Q: What does r2SCAN+rVV10 give for ordered SnHgS₀.₅TeSe₀.₅ (#6)?
A: The mean atomic volume is 27.0 Å³ per atom.

Q: What does N12 give for BiRhF6 (R-3) (remark: doubtful: it includes the strain energy of another functional's geometry)?
A: The formation energy from the elements is -2.06 eV atom⁻¹.